H4KN6NaO18 (space group P1) was studied in HSE06, where its calculated band gap Eg equals 4.92 eV.